First-principles data

crystal & symmetry & method & shear modulus [GPa] & E-modulus [GPa] & Poisson's ratio ν & ρ [g cm⁻³] & K [GPa] & A^U \\
\hline
Hf3Nb2B6 & Cmmm & r2SCAN & 202 & 473 & 0.17 & 10.3 & 239 & 0.11 \\
Ba$_8$Bi$_5$S & #82 & r2SCAN+rVV10 & 13.9 & 35.7 & 0.28 & 6.33 & 27.0 & 0.79 \\